compound	space group	case	method	remark	result
SnPtSr	Pnma	crystal structure from r2SCAN, cell edges b, a, c in order of increasing length	PBEsol	-	ballistic-limit conductance per cross-sectional area, current crossing the (111) plane 0.335 ×10¹⁵ S/m²
gallium nitride (GaN)	-	point defect Si_{N}, charge 0, spin 1/2, about C1 symmetry, nucleus: Ga with 3 N at 1.93 to 1.96 Å and 1 Si at 2.23 Å, 2.23 Å from the atom with the most spin	HSE06	the isotropic part lacks core polarization	principal value of A(⁶⁹Ga) closest to zero 19.6 MHz; intermediate-magnitude principal value of the ⁶⁹Ga hyperfine tensor 20.2 MHz; ⁶⁹Ga A-tensor eigenvalue of largest magnitude 67.7 MHz
a-SiO2 (4.1 OH/nm²)	-	reaction [C2H3O2]* + CoCp2 → C5H5* + [C2H3O2]Co(C5H5) (CoCp2 = bis(cyclopentadienyl)cobalt) at a full inhibitor layer of acetic acid (bound by AcOH + OH* → C2H3O2* + H2O; 3.4 per nm²), less one molecule per cell,, 1.45 nm² surface unit cell	rev-vdW-DF2//r2SCAN+rVV10	not checked against measurements; a higher saddle may lie on the way; from a constrained structure, not a true saddle; one patch of a glass that a learned potential made; the slab has a lower form	transition-state energy referenced to the reactants at infinite separation 1.53 eV; activation energy from the adsorbed state 2.10 eV
HZO (HfZrO4)	Pc	F_{O}-Va_{O}, ordered alloy, lowest-energy configuration for each charge state	DD-r2SCAN	not checked against measurements	Ω_rel at q = 0 0.0 Å³
gallium phosphide (GaP)	F-43m	As substituting for Ga at an intrinsic stacking fault (ISF) on (111), in the q = 0 charge state	HSE06 on r2SCAN geometries (VASP)	not checked against measurements	ΔE_seg (site adjacent to the fault plane, nearest position, negative = segregation favored) -0.183 eV
the gas-phase oxidative addition W(CO)5 + SiH2Cl2 → W(SiH2Cl)Cl(CO)5	-	-	ωB97M-V//ωB97X-D3(BJ)	this method missed its lab check on transition metals' reaction enthalpies	reaction enthalpy ΔHr (298 K) -54.2 kJ mol⁻¹; reaction Gibbs energy ΔrG at 100 °C and 1 bar 7.4 kJ mol⁻¹; reaction Gibbs energy ΔrG at 200 °C and 1 bar 24.4 kJ mol⁻¹; reaction Gibbs energy ΔrG at 300 °C and 1 bar 41.2 kJ mol⁻¹; reaction Gibbs energy ΔrG at 400 °C and 1 bar 57.9 kJ mol⁻¹
clean (001) surface of C54-type TiSi2	-	reaction MoO2Cl2 → MoOCl2* + O* at a full inhibitor layer of pyridine (bound by pyridine → C5H4N* + H*; 3.8 per nm²), 10 Pa gas pressure, 1.57 nm² cell	transition-state theory on optB88-vdW//r2SCAN+rVV10	not checked against measurements; a lower path may exist; from a constrained structure, not a true saddle; the adsorbed precursor is ionized, so this holds only at about one per cell; the rate leaves out the wait in a deeper state, so may be far too fast; the slab has a lower form; the top may be a constrained point on the way into the layer; with estimated vibrations	Arrhenius Ea of the reaction from the adsorbed state at 400 °C 0.33 eV; log10 of the first-order rate constant for reaction of the adsorbed species, in s⁻¹, at 400 °C 9.7; log10(r_fwd / s⁻¹) per site at 400 °C, reverse reaction neglected 4.2
W(110)/amorphous Al2O3/W(110) with an excess of 6.2 O atoms nm⁻²	-	O atom (bonded to 3 Al at 1.78 to 1.91 Å; 3.7 Å into the amorphous Al2O3 from the electrode's outer plane) in a stack	LAK ΔSCF on r2SCAN geometries	atoms' shifts narrowly missed their lab check; one small model of the interface; the stack has a lower, rebuilt form; the shift's zero is unsure by a few tenths of an eV	O 1s XPS chemical shift referenced to the average binding energy of amorphous Al2O3 sites 3 to 5.5 Å from the metal -0.46 eV
zb-Al0.75Sc0.25N:Zr with Zr on 18.8% of cation sites and compensating cation vacancies on 6.25%	-	zero stress, one Al24Sc12Zr9N48 special quasirandom structure (SQS)	r2SCAN	not checked against measurements	relative energy with respect to the wurtzite phase 149.6 meV per formula unit
the gas-phase dissociative electron attachment e⁻ + TiF4(OMe2) → TiF4⁻ + Me2O	-	-	ωB97M-V//ωB97X-D3(BJ)	not checked against measurements	minimum energy thermochemically required for the reaction at 0 K -1.12 eV
homogeneous gas reaction in which GeCl4 and SiH3N(CH3)2 swap ligands to yield GeCl3N(CH3)2 and SiH3Cl	-	-	PBE0-D3(BJ)//ωB97X-D3(BJ)	not checked against measurements	reaction enthalpy ΔHr (298 K) -10.9 kJ mol⁻¹
amorphous HfO2 on amorphous InGaZnO4	-	In atom (bonded to 5 O at 2.09 to 2.21 Å; 2.5 Å from the defect's centre; 3.7 Å into the amorphous InGaZnO4 from the interface) at interstitial H (charge +1; 5.8 Å into the amorphous InGaZnO4 from the interface) in a stack	r2SCAN ΔSCF on HSE06 geometries	atoms' shifts narrowly missed their lab check; one small model of the interface; includes a wider rearrangement of the stack	XPS binding-energy shift of In 3d from the same atom's defect-free value 0.36 eV
t-HfO2:Ni (P42/nmc) with 3.12% Ni on the cation sublattice and 1.56% charge-compensating V_O on the O sublattice	-	zero stress, one Hf31NiO63 special quasirandom structure (SQS)	r2SCAN+rVV10	the tetragonal cell is distorted, and is tetragonal only on average; the atoms moved further after the cell was relaxed, which leaves some stress	effective coordination number of nickel 4.6; average length of bonds to Ni 2.035 Å; effective coordination number of hafnium 6.6; average length of bonds to Hf 2.128 Å; effective coordination number of oxygen 3.3; average length of bonds to O 2.128 Å
amorphous In-Ga oxide (In:Ga = 3:1)	-	O atom (bonded to 1 In and 2 Ga; 2.87 Å from the defect) at interstitial H (charge -1; as H on metal; nearest metals In at 1.8 Å, In at 2.0 Å, Ga at 2.4 Å, In at 2.9 Å and In at 3.5 Å)	r2SCAN	not checked against measurements; a learned potential made the glass; usually not the lowest form at this charge; includes a lasting rearrangement of the glass; without the cell's charged background, about 0.2 eV higher per unit of positive charge; with the core hole its sign may differ	O 1s binding energy shift without final-state effects, relative to the O average in the defect-free film 0.56 eV; initial-state oxygen 1s core-electron binding energy minus that of the same atom without the defect 0.23 eV
interstitial H in a non-crystalline In-Ga-Zn mixed oxide (In:Ga:Zn = 3:1:2 by moles of metal)	-	EF at CBM, ½H2 as reference state, 168-atom structure no. 4	HISS	a learned potential made the glass; the activation energy is too high, to judge by measurements	formation plus migration energy for long-range diffusion, from the lowest-energy site, charge state +1 0.22 eV
PtCaGe2	Immm	crystal structure from r²SCAN, cell edges a, b, c in order of increasing length	r2SCAN+SOC + Boltzmann transport with a constant relaxation time	the same calculation in r2SCAN missed its lab check on Hall coefficients for a constant mean free path; a component's sign depends on the scattering that is assumed; so anisotropic that a polycrystal's value can lie far from the mean	ordinary RH at 295 K (H ∥ a, low-field limit, negative if electron-like) -1.40 ×10⁻¹⁰ m³/C; ordinary low-field Hall coefficient RH for B ∥ b at 295 K (negative for electrons) 2.88 ×10⁻¹⁰ m³/C; ordinary part of the weak-field Hall coefficient at 295 K for H//c (RH < 0 if electron-like) 0.959 ×10⁻¹⁰ m³/C; ordinary Hall effect (OHE) coefficient averaged over orientations at 295 K (weak field, negative for electrons) 0.815 ×10⁻¹⁰ m³/C
non-crystalline InGaZnO4 formed by cooling at 270 kelvin per picosecond	-	H atom (of a hydroxyl; nearest O at 0.975 and 2.21 Å; its O has Zn at 2.08 Å (which has 5 O), Zn at 2.11 Å (4 O), In at 2.19 Å (5 O)) at interstitial H (charge +1; as a hydroxyl; nearest metals Zn at 2.5 Å, Zn at 2.5 Å, In at 2.7 Å, Ga at 3.0 Å and Ga at 3.0 Å)	r2SCAN	such values missed their lab check, which had only other elements; a learned potential made the glass	C_Q(²H) 0.269 MHz; asymmetry parameter of the nuclear quadrupole interaction 0.04
bare Cu2O(111) surface	-	ordered monolayer of the phosphonic acid C2H7O3P (R-PO(OH)2 → RPO3H* + H*, R = ethyl, H* on a surface anion)	rev-vdW-DF2	not checked against measurements; a non-stoichiometric surface may be more stable; a small difference, which magnifies errors; at one density or more, not every molecule is bonded to the surface; at one density or more, protons moved, so the layer isn't quite the equation's product; at one density or more, includes a rearrangement of the surface	incremental reaction energy per added molecule (3.23 → 4.84 nm⁻², negative if exothermic) -1.6 eV
Al(iPr-amd)(C2H5)* dissociation on Al/Co-terminated CoAl(110) (forming Al(C2H5)* + iPr-amd*)	-	iPr-amd: N,N'-diisopropylacetamidinate	harmonic transition-state theory on rev-vdW-DF2	this method missed its lab check on barriers	base-10 logarithm of the forward reaction rate constant in s⁻¹ at 200 °C 6.8; base-10 logarithm of the forward reaction rate constant in s⁻¹ at 300 °C 7.5; base-10 logarithm of the forward reaction rate constant in s⁻¹ at 400 °C 8.0; log10 of the reverse rate coefficient in s⁻¹ per surface site at 300 °C, for unit coverages of the reacting species 7.3
interstitial H near the Si3N4/Si(001) interface	-	0.3 Å into the Si from interface 2, bonded to 1 N at charge +1, bonded to 1 N at charge -1	TASK	one site in one model; the H stays a proton, with its electrons on the stack's own atoms; the same calculation in HSE06 missed its lab check	U_eff = E(q+1) + E(q−1) − 2E(q) at q = 0 0.38 eV
free-standing (011) slab of polar orthorhombic (Pca21) HfO2 with 4 cation layers	-	polar axis [001], positive face: F⁻ added, negative face: O → F, 1 each per 37 Å²	r2SCAN+rVV10	not checked against measurements	average bond length in cation layer 1 from the positive polar surface 2.067 Å; average bond length in cation layer 2 from the positive polar surface 2.124 Å; average bond length in cation layer 3 from the positive polar surface 2.128 Å; average bond length in cation layer 4 from the positive polar surface 2.070 Å
tetragonal P4mm KNbO3(001) ferroelectric capacitor with Pd(001) electrodes under short-circuit boundary conditions	-	17 cation planes thick, ending in NbO2, fcc Pd strained to fit the film, abrupt single-domain model	PBEsol on r2SCAN+rVV10 geometries	the same calculation in r2SCAN+rVV10 missed its lab check; sensitive to the k-mesh; carriers spilled into the film in r2SCAN+rVV10, so barriers and fields reflect a pinned band edge, not the interface; includes any change in the interface's bonding	n-type Schottky barrier for P away from the electrode relative to P toward it 0.34 eV
anatase (titanium dioxide)	-	point defect Cr_{Ti}, lowest-energy configuration for each charge state	HSE06	the supercell may bias an open shell's anisotropy; not checked against measurements	lowest principal value of the force dipole tensor at defect charge q = 0 (positive when it dilates the crystal) -4.9 eV; second-largest principal component of the elastic dipole tensor for charge state 0 (positive if the defect expands the lattice) -3.1 eV; largest principal value of the elastic dipole tensor in charge state 0 (positive for lattice expansion) 0.9 eV
ScF3 (bulk)	Pm-3m	etch reaction ScF3(s) + H(Me2amd)(g) → ScF2(Me2amd)(g) + HF(g) (Me2amd = N,N'-dimethylacetamidinate)	HSE06-D3(BJ)//r2SCAN+rVV10	only r2SCAN+rVV10 has a lab check's verdict	overall reaction energy per atom removed 3.53 eV
polar orthorhombic (Pca21) ZrO2 with Ge on 6.25% of the cation sites	-	(001) film at -2% biaxial strain, one quasi-random Zr30Ge2O64 cell, uniform polarization reversal through the tetragonal structure	PBEsol	the same calculation in r2SCAN+rVV10 missed its lab check; real films switch at far lower fields	intrinsic coercive field from the maximum slope of the switching path, forward 11.4 MV/cm; intrinsic coercive field from max. dE/dP along the path, backward switching 9.3 MV/cm
the Σ5 (001) twist grain boundary in rock-salt MgO	-	-	PBEsol	not checked against measurements	grain boundary formation energy 1.717 J m⁻²
OSG network (SiCOH) of composition Si22C22O33H66 with as many CH3 groups as silicon atoms	-	reaction Si-CH3 + NH3 → Si-NH2 + CH4 of one molecule with one Si-CH3 bond, lowest value found among bonds of this type	rev-vdW-DF2 on r2SCAN+rVV10 geometries	the same calculation in r2SCAN+rVV10 missed its lab check on reaction energies; the glass is a bond-switching model	energy of reaction (referenced to the free gas and pristine glass, with the byproduct desorbed to the gas phase, negative when favorable) -0.74 eV
B31 nickel monosilicide	-	point defect Nb_{Ni}	r2SCAN	not checked against measurements	minimum principal component of the elastic dipole tensor (positive = expansive) 11.1 eV; intermediate principal elastic dipole component (sign convention: positive = expansive) 11.9 eV; elastic dipole tensor, max. principal value (> 0 for expansion) 16.8 eV
binding of CN⁻ to [Fe(CN)3(H2O)3] in water to give [Fe(CN)4(H2O)2]⁻ and H2O	-	ligand, in any protonation state: cyanide	ωB97M-V/SMD//B3LYP-D4 with no outer waters	this method missed its lab check; the method's mean absolute error on like measurements is 8.1 log units	decadic logarithm of the complexation constant at 25 °C 13.9; standard Gibbs free energy of reaction at 25 °C -79.3 kJ mol⁻¹
a-InGaZnO (In:Ga:Zn = 4:1:1)	-	O atom (neighbours Ga at 1.87 Å (which has 4 O), Ga at 1.88 Å (3 O), In at 2.15 Å (5 O); 3.97 Å from the defect) at an O vacancy holding one H (charge 0; as H on metal; the missing O was bonded to 3 In and 1 Ga; nearest metals In at 2.1 Å, In at 2.4 Å, Ga at 2.6 Å, In at 3.0 Å and In at 3.0 Å)	HSE06 on r2SCAN geometries	not checked against measurements; a learned potential made the glass; this form is never the stable one in HSE06	contact hyperfine parameter for O-17 -44.8 MHz; ¹⁷O hyperfine coupling Axx (smallest-magnitude principal value) -33.4 MHz; oxygen-17 principal hyperfine parameter A of intermediate magnitude -34.1 MHz; largest-magnitude principal component of the oxygen-17 hyperfine interaction -66.8 MHz
silicon (Si)	-	point defect Ru_{i}	r2SCAN with HSE06 band edges	a lower state may be missing; such peaks were too low in GaN	photoluminescence peak energy for radiative recombination of a conduction-band electron with the defect in charge state +1 0.81 eV
the gas-phase dissociative electron attachment e⁻ + WO2(NMe2)2 → WO2(NMe2)⁻ + NMe2	-	-	PBE0-D3(BJ)//ωB97X-D3(BJ)	not checked against measurements	minimum energy thermochemically required for the reaction at 0 K 2.15 eV